cubic Pb2NiWO6 (Fm-3m, no. 225) / r2SCAN+U / density 9.94 g/cm³
tetragonal YbClF (P4/nmm, no. 129) / HSE06 hybrid DFT / calculated band gap 3.24 eV
monoclinic Mg2AuGa2 (C2/m, no. 12) / r2SCAN meta-GGA / unscreened plasma energy of free electrons 5.98 eV / least unscreened plasma energy over polarisations 4.84 eV / lowest plasmon 12.36 eV / plasmonic quality −ε1/ε2 at 633 nm 0.12 / sunlight absorbed by an opaque piece 29 % / daylight through a 10 nm film 13 %
trigonal SrMn2O6 (P-31m, no. 162) / r2SCAN+U / reflectance (450 nm) 17 % / reflectance (550 nm) 16 % / reflectance (633 nm) 12 % / reflectance (650 nm) 11 %
Ho2Sn2O7 (Fd-3m) / r2SCAN meta-GGA / bulk over shear modulus 1.82 / longitudinal sound speed 6.39 km/s / transverse sound speed 3.60 km/s / mean sound speed 4.00 km/s / Debye temperature 512 K / minimum lattice thermal conductivity 1.4 W/(m K)
K3Cr(OH)6 (R-3c) / HSE06 hybrid DFT / calculated band gap 4.64 eV
triclinic Cu6OF11 (P1, no. 1) / r2SCAN meta-GGA / site moments (O) 0.30 μB
hexagonal Sr3AgAl3Ge2 (P-62m, no. 189) / r2SCAN meta-GGA / shear modulus 38.0 GPa / Young's modulus 92.2 GPa / Poisson ratio 0.21 / density 4.63 g/cm³ / hydrostatic bulk modulus 52.8 GPa / universal anisotropy index 0.55
rhombohedral Y3Ni8Sn (R3m, no. 160) / r2SCAN meta-GGA / mean Bader charge (Y) 1.53 e / mean Bader charge (Ni) -0.57 e / mean Bader charge (Sn) -0.02 e
monoclinic RbBiCuCl6 (C2, no. 5) / r2SCAN+rVV10 shifted to the HSE06 gap / refractive index at 589 nm (at 33° from c) 1.80 / refractive index at 589 nm (along b) 1.92 / refractive index at 589 nm (at 39° from a) 1.92
monoclinic SrNiAu11 (C2/m, no. 12) / r2SCAN meta-GGA / electrons per atom (filled shells, Ni 3d) 8.9 / band centre from the Fermi level (filled shells, Ni 3d) -1.23 eV / electrons per atom (filled shells, Au 5d) 9.8 / band centre from the Fermi level (filled shells, Au 5d) -4.27 eV
Mn3Pd4Ga (I4/mmm) / r2SCAN meta-GGA / absorption of a small sphere in water (400 to 700 nm) 13 μm²/μm³ / absorption of a small sphere in water (700 to 1350 nm) 4.4 μm²/μm³
monoclinic LiAg2Bi3S6 (C2/m, no. 12) / r2SCAN meta-GGA / energy of formation -0.49 eV/atom
L12 Fe3Ni / r2SCAN meta-GGA / volume 11.7 Å³/atom
orthorhombic TaCuAl (Amm2, no. 38) / r2SCAN meta-GGA / energy of formation -0.29 eV/atom
orthorhombic Sr3CeS7 (Imm2, no. 44) / r2SCAN+rVV10 / calculated least direct gap 1.13 eV